Computed values

With r2SCAN+rVV10, we obtain for Br₈CsHfRb₂ (P2/m) a wavelength (dip in reflectance) of 590 nm and a reflectance (dip in reflectance) of 7 %.
Calculations on CuHfZn₂ (F4̄3m) with r2SCAN yield a wavelength (dip in reflectance) of 450 nm and a reflectance (dip in reflectance) of 40 %.
With r2SCAN, we obtain for Mo₄PdV₅ (P4/mmm) a wavelength (dip in reflectance) of 430 nm and a reflectance (dip in reflectance) of 55 %.
With r2SCAN, we obtain for AlRhY (Pnma) a wavelength (dip in reflectance) of 610 nm and a reflectance (dip in reflectance) of 50 %.
Calculations on CuP₂Sn (I4̄2d) with r2SCAN yield a wavelength (dip in reflectance) of 650 nm and a reflectance (dip in reflectance) of 12 %.
With r2SCAN, we obtain for Cu₆LaY₂ (P6/mmm) a wavelength (dip in reflectance) of 490 nm and a reflectance (dip in reflectance) of 40 %.
Calculations on Al₄Au₂GeLa (P4/nmm) with r2SCAN yield a wavelength (dip in reflectance) of 650 nm and a reflectance (dip in reflectance) of 47 %.
With r2SCAN, we obtain for Au₂Sn₂Sr (I4/mmm) a wavelength (dip in reflectance) of 660 nm and a reflectance (dip in reflectance) of 47 %.
Calculations on Ce2AmO6 (P-3m1) with r2SCAN yield a wavelength (dip in reflectance) of 620 nm and a reflectance (dip in reflectance) of 18 %.
With r2SCAN, we obtain for La₂P₃Rh₄Zn (P4̄m2) a wavelength (dip in reflectance) of 460 nm and a reflectance (dip in reflectance) of 44 %.
Calculations on Sc2PdCuIn4 (Amm2) with r2SCAN yield a wavelength (dip in reflectance) of 460 nm and a reflectance (dip in reflectance) of 48 %.
With r2SCAN, we obtain for CaGe₂Ir₂ (I4/mmm) a wavelength (dip in reflectance) of 440 nm and a reflectance (dip in reflectance) of 34 %.
With r2SCAN, we obtain for Ba2CoIrGa6 (R-3m) a wavelength (dip in reflectance) of 600 nm and a reflectance (dip in reflectance) of 48 %.
With r2SCAN, we obtain for B2 NiTi a wavelength (dip in reflectance) of 650 nm and a reflectance (dip in reflectance) of 24 %.
With r2SCAN, we obtain for V₁₃W₃ (Amm2) a wavelength (dip in reflectance) of 420 nm and a reflectance (dip in reflectance) of 51 %.
Calculations on BaLa₃Te₄ (Cmmm) with r2SCAN+rVV10 yield a wavelength (dip in reflectance) of 540 nm and a reflectance (dip in reflectance) of 9 %.